Computed values

## a-SiO₂ slab with 4.1 surface OH per nm², reaction O-[C6H15Si]* + HfCl4 → O-HfCl3* + [C6H15Si]Cl at a full inhibitor layer of butyl(dimethylamino)dimethylsilane (bound by SiMe2(nBu)(NMe2) + H* → SiC6H15* + C2H7N; 2.1 per nm²), less one molecule per cell,, 1.45 nm² supercell
r²SCAN+rVV10 results
remark: one patch of a glass that a learned potential made; the slab has a lower form
QTAIM charge of the reacting O atom at the transition state: -1.60 e
QTAIM charge of the reacting Si atom at the transition state: 2.86 e
QTAIM charge of the reacting Hf atom at the transition state: 2.54 e
QTAIM charge of the reacting Cl atom at the transition state: -0.66 e